CsGaTeS (Cc); DFT-PBE; theoretical density: 3.859 g/cm^3; mean nearest-neighbour (NN) spacing: 2.709 Å; lattice parameter a: 8.788 Å; b lattice parameter: 12.46 Å; length of lattice vector c: 6.418 Å; conventional unit-cell parameter β: 117.5 deg
tetragonal CsGeBr3 (I4/mcm, No. 140); DFT-PBE; theoretical density: 4.193 g/cm^3; mean nearest-neighbour (NN) spacing: 3.034 Å; lattice parameter a: 7.930 Å; length of lattice vector c: 11.21 Å; average nearest-neighbor distance around Ge (CN = 6): 2.804 Å
monoclinic ReMo3S3Se2Te3 (Cm, No. 8); PBE+D3(BJ); theoretical density: 7.609 g/cm^3; mean nearest-neighbour (NN) spacing: 2.497 Å; lattice parameter a: 26.54 Å; b lattice parameter: 3.268 Å; length of lattice vector c: 5.654 Å; conventional unit-cell parameter β: 98.62 deg
tetragonal Na2HgSI (P4/mmm, No. 123); DFT-PBE; theoretical density: 4.295 g/cm^3; mean nearest-neighbour (NN) spacing: 2.895 Å; lattice parameter a: 5.488 Å; length of lattice vector c: 5.206 Å; average nearest-neighbor distance around Na (CN = 2): 2.744 Å; average nearest-neighbor distance around Hg (CN = 2): 2.603 Å
Al3InP2AsSb (Pm); DFT-r2SCAN; theoretical density: 3.858 g/cm^3; mean nearest-neighbour (NN) spacing: 2.438 Å; lattice parameter a: 7.095 Å; b lattice parameter: 4.106 Å; length of lattice vector c: 7.124 Å; conventional unit-cell parameter β: 109.6 deg
Cs3KLi2La2Cl12 (P-4m2); DFT-PBE; theoretical density: 3.051 g/cm^3; mean nearest-neighbour (NN) spacing: 2.867 Å; lattice parameter a: 7.632 Å; length of lattice vector c: 10.79 Å; average nearest-neighbor distance around Cs (CN = 12): 3.826 Å; average nearest-neighbor distance around K (CN = 12): 3.787 Å
orthorhombic Sn2Si6GeC7 (Imm2, No. 44); DFT-PBE; theoretical density: 4.445 g/cm^3; mean nearest-neighbour (NN) spacing: 1.990 Å; lattice parameter a: 6.563 Å; b lattice parameter: 6.771 Å; length of lattice vector c: 9.461 Å; average nearest-neighbor distance around Ge (CN = 4): 2.261 Å
spinel ZnIn2O4; DFT-PBE; theoretical density: 6.425 g/cm^3; mean nearest-neighbour (NN) spacing: 2.100 Å; lattice parameter a: 9.054 Å; average nearest-neighbor distance around Zn (CN = 4): 2.057 Å
rhombohedral BiSbCr2O6 (R3, No. 146); DFT-PBE; theoretical density: 6.865 g/cm^3; mean nearest-neighbour (NN) spacing: 2.087 Å; lattice parameter a: 5.561 Å; length of lattice vector c: 14.38 Å; average nearest-neighbor distance around Bi (CN = 6): 2.409 Å; average nearest-neighbor distance around Sb (CN = 6): 2.304 Å
monoclinic ordered Ta0.5Nb0.5Bi (Pc, No. 7); DFT-PBE; theoretical density: 12.39 g/cm^3; mean nearest-neighbour (NN) spacing: 2.880 Å; lattice parameter a: 5.434 Å; b lattice parameter: 5.435 Å; length of lattice vector c: 6.843 Å; conventional unit-cell parameter β: 113.4 deg
trigonal ordered Al0.5In0.5N (P3m1, No. 156); DFT-PBE; theoretical density: 5.324 g/cm^3; mean nearest-neighbour (NN) spacing: 1.969 Å; average nearest-neighbor distance around Al (CN = 4): 1.973 Å; average nearest-neighbor distance around In (CN = 4): 2.133 Å
orthorhombic AgPtGa8 (C222, No. 21); DFT-PBEsol; theoretical density: 8.020 g/cm^3; mean nearest-neighbour (NN) spacing: 2.600 Å; lattice parameter a: 5.484 Å; b lattice parameter: 11.67 Å; length of lattice vector c: 5.571 Å; average nearest-neighbor distance around Pt (CN = 8): 2.597 Å
In4AlSb2As3 (C2); DFT-PBE; theoretical density: 5.134 g/cm^3; mean nearest-neighbour (NN) spacing: 2.631 Å; lattice parameter a: 13.98 Å; b lattice parameter: 6.289 Å; length of lattice vector c: 9.891 Å; conventional unit-cell parameter β: 134.8 deg
alpha-FeSO4; DFT-PBE; theoretical density: 3.498 g/cm^3; mean nearest-neighbour (NN) spacing: 1.577 Å; lattice parameter a: 5.298 Å; b lattice parameter: 8.105 Å; length of lattice vector c: 6.717 Å; average nearest-neighbor distance around Fe (CN = 6): 2.160 Å [experiment: density 3.65 g/cm³ (α, CrVO4 type, powder, X-ray density)]
cubic CaZnMn4Se8 (F-43m, No. 216); DFT-PBEsol (remark: not the ground state); theoretical density: 5.060 g/cm^3; mean nearest-neighbour (NN) spacing: 2.533 Å; lattice parameter a: 10.79 Å; average nearest-neighbor distance around Zn (CN = 4): 2.517 Å; average nearest-neighbor distance around Ca (CN = 4): 2.670 Å
monoclinic ordered Ta0.5Nb1.5GeSe (C2, No. 5); DFT-PBE; theoretical density: 8.907 g/cm^3; mean nearest-neighbour (NN) spacing: 2.630 Å; lattice parameter a: 4.938 Å; b lattice parameter: 11.68 Å; length of lattice vector c: 4.938 Å; conventional unit-cell parameter β: 92.14 deg
monoclinic FeCo2Pd3 (Cm, No. 8); DFT-PBEsol; theoretical density: 10.63 g/cm^3; mean nearest-neighbour (NN) spacing: 2.537 Å; lattice parameter a: 9.517 Å; b lattice parameter: 2.668 Å; length of lattice vector c: 6.341 Å; conventional unit-cell parameter β: 107.0 deg
monoclinic TaSbO5 (Cc, No. 9); DFT-PBE; theoretical density: 7.415 g/cm^3; mean nearest-neighbour (NN) spacing: 1.943 Å; lattice parameter a: 13.07 Å; b lattice parameter: 4.882 Å; length of lattice vector c: 5.515 Å; conventional unit-cell parameter β: 103.1 deg
rhombohedral Pd2AuCu3Sn6 (R3, No. 146); DFT-r2SCAN; theoretical density: 9.150 g/cm^3; mean nearest-neighbour (NN) spacing: 2.639 Å; lattice parameter a: 7.186 Å; length of lattice vector c: 15.98 Å; average nearest-neighbor distance around Au (CN = 8): 2.783 Å; average nearest-neighbor distance around Pd (CN = 8): 2.726 Å
La4Hf3TiO14 (R-3m); DFT-r2SCAN; theoretical density: 7.460 g/cm^3; mean nearest-neighbour (NN) spacing: 2.115 Å; lattice parameter a: 7.540 Å; length of lattice vector c: 18.48 Å; average nearest-neighbor distance around Ti (CN = 6): 1.996 Å; average nearest-neighbor distance around Hf (CN = 6): 2.081 Å
tetragonal Nb4CN4 (I4/m, No. 87); DFT-PBEsol; theoretical density: 7.177 g/cm^3; mean nearest-neighbour (NN) spacing: 2.100 Å; lattice parameter a: 6.945 Å; length of lattice vector c: 4.218 Å; average nearest-neighbor distance around N (CN = 4): 2.151 Å; average nearest-neighbor distance around C (CN = 4): 2.085 Å
cubic ordered AlSb0.75As0.25 (P-43m, No. 215); DFT-PBEsol; theoretical density: 4.117 g/cm^3; mean nearest-neighbour (NN) spacing: 2.567 Å; lattice parameter a: 6.046 Å; average nearest-neighbor distance around As (CN = 4): 2.514 Å; average nearest-neighbor distance around Sb (CN = 4): 2.655 Å
tetragonal CoAu (P4/mmm, No. 123); DFT-PBEsol; theoretical density: 15.37 g/cm^3; mean nearest-neighbour (NN) spacing: 2.679 Å; average nearest-neighbor distance around Au (CN = 12): 2.695 Å; average nearest-neighbor distance around Co (CN = 12): 2.695 Å
rhombohedral KBiO3 (R-3, No. 148); DFT-PBE; theoretical density: 5.456 g/cm^3; mean nearest-neighbour (NN) spacing: 2.254 Å; lattice parameter a: 5.799 Å; length of lattice vector c: 18.57 Å; average nearest-neighbor distance around Bi (CN = 6): 2.166 Å